Computed values

HfTi2N2 (Immm), (010) surface, 4.1 Å film | r2SCAN | mean nearest-neighbour distance 2.099 angstrom | z_max − z_min of the slab's atomic positions 2.320 angstrom | minimum atomic pair distance r_min 2.061 angstrom
Co₂La₂Mg (010) surface (No. 71), film 8.6 angstroms in thickness | HSE06 (remark: doubtful: it includes the strain energy of another functional's geometry) | surface energy σ 0.92 J m⁻²
HfTa2Nb3C6 (P3m1), Ge substituting for C (site 5 of 6), 1 in 24 | r²SCAN+rVV10+SOC | density of states within about 0.4 eV of the Fermi energy 0.299 states/eV per atom
CaGeO₅Ti (No. 15), substitutional tantalum on the titanium site (TaTi), 1/4 substitution | PBEsol+U | net spin magnetic moment per cell 1 Bohr magnetons | highest spin magnetic moment among all atomic sites 0.662 Bohr magnetons
Pt₃Si₅TiV (No. 156), substitutional iron on the platinum site (Fe(Pt)) (site 3 of 3), 1/9 substitution | PBEsol | density of states within about 0.4 eV of the Fermi energy 0.507 states/eV per atom
MoS₈TiV₂ (No. 25), substitutional lead on the vanadium site (Pb(V)) (site 2 of 2), 1/4 substitution | rMS-RPBEl | density of states within about 0.4 eV of the Fermi energy 0.438 states/eV per atom | DOS spin polarization near EF 28.80 % | net spin magnetic moment per cell 3.059 Bohr magnetons | highest spin magnetic moment among all atomic sites 1.084 Bohr magnetons
SiC (Cm), P substituting for Si (site 7 of 7), 7.14% P | TM | density of states within about 0.4 eV of the Fermi energy 0.114 states/eV per atom
GaNb₂Zn₃ (No. 166), neutral zinc vacancy defect (VZn), 24-atom supercell, elemental reference states | PBEsol | formation energy E_f 1.72 eV
As₂SSc₃ (No. 164) | r²SCAN+D3(BJ) | volume 19.2 Å3/atom
CaGaSiSr (No. 38) | r2SCAN | density of states within about 0.4 eV of the Fermi energy 0.354 states/eV per atom
AlAs₃Ni₁₂ (No. 123), substitutional cobalt on the nickel site (CoNi) (site 3 of 5), dopant: Co, 8.33% | HISS | density of states within about 0.4 eV of the Fermi energy 0.256 states/eV per atom | DOS spin polarization near EF 12.22 % | net spin magnetic moment per cell 6.829 Bohr magnetons | highest spin magnetic moment among all atomic sites 1.834 Bohr magnetons
CoRh₂ (101̄0) surface (No. 164), film 4.6 angstroms in thickness | HSE06 (remark: doubtful: it includes the strain energy of another functional's geometry) | surface energy σ 1.97 J m⁻²